DFT results

1. MFM capacitor at V = 0 (film: Pca21 ZrO2 (001), both electrodes: Mo (110)), 8 cation planes thick, bcc Mo strained to fit the film, abrupt single-domain model, polarization counted from cubic fluorite, with 1/2 N added for each outermost cation at its top interface, polarized toward the top interface, at the interface that the polarization points toward: r²SCAN+rVV10 (remark: not checked against measurements; the film reconstructed here) maximum protrusion of film oxygen beyond the film's outermost cations 0.97 Å